Calculated properties

We ran ωB97M-V/SMD//B3LYP-D4 on the aqueous cleavage of the Si-O bond of Si(OSiH3)2(SiH3)-OSiH3 (a cluster model of silicon's native oxide) by F⁻ (3 additional explicit water molecules, 1 M etchant, associative mechanism) (remark: this method missed its lab check; in ωB97M-V/SMD it lies below a neighboring minimum, so is no barrier from that side) and found that its relative Gibbs energy of TS1 (Si-F formation, 25 °C, separated reactants taken as zero) is 35.5 kJ/mol.
We ran r2SCAN-D4//ωB97X-D3(BJ) on gaseous Rh(MeCp)2 (name: bis(methylcyclopentadienyl)rhodium) (remark: not checked against measurements) and found that its vertical IP is 4.69 eV and its IE_ad is 4.53 eV.